compound & case & method & minimum center–ligand bond length r(Si–Cl) [Å] & longest Si–Cl distance from the central atom to a ligand [Å] & minimum center–ligand bond length r(Si–N) [Å] & longest Si–N distance from the central atom to a ligand [Å] & smallest chlorine–silicon–chlorine angle [deg] & ∠(Cl–Si–Cl)_max [deg] \\
\hline
gaseous SiCl3(iPr-amd) & name: trichloro(N,N'-diisopropylacetamidinato)silane & ωB97X-D3(BJ) & 2.071 & 2.120 & 1.794 & 1.970 & 96 & 116 \\